At the RPBE//rev-vdW-DF2 level, the decomposition CH3CHCH* → CH3CCH* + H* over Si-terminated IrSi(011), indexed with b < a < c shows an activation barrier from the adsorbed reactant of 1.05 eV.

At the harmonic transition-state theory on optB88-vdW//rev-vdW-DF2 level, MoO2I2* + Al* -> MoO2I* + AlI* on Mo (110) (remark: the same calculation in rev-vdW-DF2 missed its lab check on barriers; a bond is so stretched that an adsorbate may be little more than its pieces) shows a log10 of the backward rate constant in s⁻¹ (300 °C, per site at unit coverages) of 7.0.